| Formula | Space group | Case | Method | Remark | Result |
|---|---|---|---|---|---|
| Gd7O12 | R-3 | - | r²SCAN50 | doubtful: the cells may be in different spin or electronic states, so their differences needn't come from the stated change | theoretical maximum gap around the Fermi energy 4.209 eV |
| Ba<sub>4</sub>HfO<sub>6</sub> | R-3c, No. 167 | Sb<sub>Hf</sub> center, 1-in-4 replacement | revPBE0 | - | theoretical maximum gap around the Fermi energy 2.804 eV; theoretical energy gap between occupied and unoccupied states 1.689 eV; total spin moment m<sub>s</sub> of the cell 1 μ_B; max. atomic spin moment m<sub>s</sub> 0.195 μ_B |